Simulation summary

hexagonal Nb3NiSe6 (P6_322); PBEsol+DMFT (remark: not the ground state); largest paramagnetic-state d-shell local moment at long times 0.569 Bohr magnetons; max. d-shell μ_inst 1.710 Bohr magnetons
tetragonal Ag2Au9Mn (P4/mmm); PBEsol+DMFT (remark: not the ground state); largest paramagnetic-state d-shell local moment at long times 4.010 Bohr magnetons; max. d-shell μ_inst 4.081 Bohr magnetons
η-Cu2OTi4, Cu-site Ta, 1 of 8 replaced; PBEsol+DMFT; largest paramagnetic-state d-shell local moment at long times 0.488 Bohr magnetons; max. d-shell μ_inst 1.689 Bohr magnetons
rhombohedral C3NTi2V2 (R-3m); PBEsol+DMFT; largest paramagnetic-state d-shell local moment at long times 0.165 Bohr magnetons; max. d-shell μ_inst 1.735 Bohr magnetons; QP mass enhancement 1.190